## F⁻ attack on a GeF3-SnH3 cluster representing GeSn with Ge–Sn bond rupture in aqueous medium, associative alternative to the lowest reaction path identified, at 1 M etchant with 3 more explicit waters
LC-ωPBE-D3(BJ)/SMD//B3LYP-D4 results
remark: this method missed its lab check; rough, as a constrained structure stands in for a saddle
maximum Gibbs energy rise from the reactants or any minimum to a later transition state at 25 °C: 138.4 kJ/mol

## F⁻ attack on a Sn(OH)3-OSn(OH)3 cluster representing SnO2 with Sn–O bond rupture in aqueous medium, explicit solvation by 2 further H2O, 1 mol dm⁻³ etchant, mechanism in which the metal first coordinates the new ligand
r2SCAN-D4/SMD//B3LYP-D4 results
remark: this method missed its lab check; the metal has fewer neighbors than in many solids, so may react far more easily than its film; the metal may hold too few waters; ωB97M-V's barriers on metals are below measured ones; forms with a further bridge, which can be much lower, were left out
maximum Gibbs energy rise from the reactants or any minimum to a later transition state at 25 °C: 44.4 kJ/mol
per-bond log10 TST rate (rate in s⁻¹) for 1 M etchant at T = 25 °C: 5.0

## the aqueous cleavage of the Si-Ge bond of Si(GeH3)(OH)2-GeH3 (a cluster model of SiGe) by HF with HCl, 3 further explicit waters, etchant at 1 mol/L, its parts already together, associative path
PBE0-D3(BJ)/SMD//B3LYP-D4 results
remark: this method missed its lab check; ωB97M-V's barriers for Ge and SiGe are far above those from measured etch rates
maximum Gibbs energy rise from the reactants or any minimum to a later transition state at 25 °C: 75.0 kJ/mol
log₁₀(k_TST/s⁻¹) per bond (25 °C, [preassociated etchant] = 1 M): -0.3

## F⁻ attack on a TiF3-OTi(OH)3 cluster representing TiO2 with Ti–O bond rupture in aqueous medium, explicit solvation by 3 further H2O, 1 mol dm⁻³ etchant, mechanism in which the metal first coordinates the new ligand
ωB97M-V/C-PCM//B3LYP-D4 results
remark: this method missed its lab check; the metal has fewer neighbors than in many solids, so may react far more easily than its film; the metal may hold too few waters; ωB97M-V's barriers on metals are below measured ones; forms with a further bridge, which can be much lower, were left out
maximum Gibbs energy rise from the reactants or any minimum to a later transition state at 25 °C: 56.7 kJ/mol
per-bond log10 TST rate (rate in s⁻¹) for 1 M etchant at T = 25 °C: 2.9

## aqueous cleavage of the Si-N bond of Si(OPO(OH)2)(OH)2-NHSiH3 (a cluster model of nitride in phosphoric acid) by water, +3 explicit H2O, pure H2O, associative
LC-ωPBE-D3(BJ)/SMD//B3LYP-D4 results
remark: this method missed its lab check; ωB97M-V's Si-N barriers are far below those from measured etch rates
maximum Gibbs energy rise from the reactants or any minimum to a later transition state at 25 °C: 35.3 kJ/mol
decadic logarithm of the Eyring–Polanyi rate per bond in s⁻¹ at 25 °C in neat water: 6.6

## reaction Ge(GeH3)(OH)2-GeH3 + NH2O⁻ (Ge-Ge cleavage, aqueous, Ge cluster model), associative pathway, 3 additional explicit waters, etchant concentration 1 mol/L
PBE0-D3(BJ)/SMD//B3LYP-D4 results
remark: this method missed its lab check; ωB97M-V's barriers for Ge and SiGe are far above those from measured etch rates
maximum Gibbs energy rise from the reactants or any minimum to a later transition state at 25 °C: 76.7 kJ/mol
per-bond log10 TST rate (rate in s⁻¹) for 1 M etchant at T = 25 °C: -0.6

## aqueous cleavage of the Si-O bond of Si(OSi(OH)3)2F-OSi(OH)3 (a cluster model of SiO2) by HF with H3O⁺, 3 more waters included explicitly, 1 mol dm⁻³ etchant with its components already associated, proceeds associatively
PBE0-D3(BJ)/SMD//B3LYP-D4 results
remark: this method missed its lab check
maximum Gibbs energy rise from the reactants or any minimum to a later transition state at 25 °C: 67.8 kJ/mol
log₁₀(k_TST/s⁻¹) per bond (25 °C, [preassociated etchant] = 1 M): 0.9

## Si–O bond scission in aqueous SiF3-OSi(OH)2F, a molecular model of SiO2, by H2O with the aid of H3PO4, associative pathway, 3 additional explicit waters, etchant concentration 1 mol/L
LC-ωPBE-D3(BJ)/SMD//B3LYP-D4 results
remark: this method missed its lab check; rough, as its top isn't a saddle
maximum Gibbs energy rise from the reactants or any minimum to a later transition state at 25 °C: 38.6 kJ/mol
per-bond log10 TST rate (rate in s⁻¹) for 1 M etchant at T = 25 °C: 6.0